(100) orthorhombic Ca$_{2}$PtO$_{4}$ surface (space group Pbam, No. 55), 11.4 Å film by HISS+SOC → calculated band gap 2.2 eV
monoclinic CuAgCdSiTe$_{4}$ (space group C2, No. 5) by DFT (PBEsol) → volume 29 Å³ per atom
SnGe4Si (space group Cm) by HSE06 hybrid DFT → volume 24 Å³ per atom
TaCl3Br (space group Immm) by vdW-DF-C09 → calculated widest gap near the Fermi level 1.143 eV, calculated gap between filled and empty levels 1.143 eV